First-principles data

Crystal, Space group, System, Functional, Remark, Result
GeSi3, P-4m2, "Re on Si's site, an ordered alloy, on the 1c site with 4 Si neighbours at a mean 2.36 Å", r2SCAN meta-GGA, "may be far off, from a poor partition", "net atomic charge of Re from Bader analysis, defect charge state 0 -1.10 e; net atomic charge of Re from Bader analysis, defect charge state -1 -1.25 e"
α-Al₂O₃, -, Re incorporated on the Al sublattice, r2SCAN meta-GGA, -, "net atomic charge of Re from Bader analysis, defect charge state -2 0.55 e"